crystal	system	method	remark	result
monoclinic HfO2	Ba(Hf)-V(O) complex, on the O site with 3 Hf neighbours at a mean 2.08 Å, net spin 1 μB at charge +1 and 0 μB at charge 0	r2SCAN	one charge is never the lowest (negative U); this method missed its lab check	transition level above valence band (+1/0) 0.11 eV; transition level below conduction band (+1/0) 4.48 eV
Si-CH3-terminated α-cristobalite SiO2(101) at 4.9 groups nm⁻²	etch step (*O)3Si(CH3) + HF(g) + H2O(g) → (*O)2SiF(CH3) + *OH + H2O(g) (HF breaking the Si-O back bond, with H2O as the proton's relay), 1.63 nm² cell	HSE06-D3(BJ)//r2SCAN+rVV10 with a ωB97M-V cluster correction	r2SCAN+rVV10 missed its lab check on barriers	activation barrier (from the adsorbed state) 1.32 eV; transition-state energy (relative to the separated reactants) 0.50 eV; reverse barrier (from an intermediate) 0.19 eV